DFT (PBEsol) predicts that the (010) facet of monoclinic HfZrO₄ (space group #7) (5.3 Å thick film) (remark: doubtful: it includes the strain energy of another functional's geometry) has a γ_surf of 1.41 J/m^2.
DFT (PBE) gives the (112̄0) facet of trigonal Ag₂CuIn (space group #156) (6.0 Å thick film) (remark: doubtful: it includes the strain energy of another functional's geometry) a γ_surf of 0.54 J/m^2.
DFT (PBEsol) predicts that the (101) facet of tetragonal RhPb₂ (space group #140) (6.6 Å thick film) has a γ_surf of 0.72 J/m^2.
PET-OMAD-S (machine-learned potential) gives the (001) facet of orthorhombic NbPdSi (space group #62) (11.2 Å thick film) a γ_surf of 2.33 J/m^2.
DFT (PBE) predicts that the (100) facet of orthorhombic PdNiGeSi (space group #31) (8.4 Å thick film) has a γ_surf of 1.29 J/m^2.
PET-OMat-S (machine-learned potential) predicts that the (112̄0) facet of rhombohedral CaMgGe₂Si₂ (space group #160) (7.7 Å thick film) has a γ_surf of 0.80 J/m^2.
DFT (PBE) predicts that the (100) surface of Li3AgCl3Br (space group I4mm) (7.8 Å film) has a γ_surf of 0.12 J/m^2.
DFT (PBEsol) predicts that the (001) surface of rock-salt HfN (space group Fm-3m) (6.7 Å film) has a γ_surf of 1.71 J/m^2.
revPBE gives the (100) facet of monoclinic NbAs₂ (space group #12) (4.1 Å thick film) (remark: doubtful: it includes the strain energy of another functional's geometry) a γ_surf of 0.81 J/m^2.
DFT (PBEsol) predicts that the (010) facet of orthorhombic HfWO₄ (space group #47) (10.3 Å thick film) has a γ_surf of 1.22 J/m^2.
DFT (PBE) predicts that the (112̄0) facet of trigonal SnGe₂SeTe₂ (space group #156) (8.5 Å thick film) has a γ_surf of 0.21 J/m^2.
rigid-ion Morse (force field) gives the (0001) facet of ilmenite-type ZnTiO₃ (space group #148) (9.2 Å thick film) a γ_surf of 0.98 J/m^2.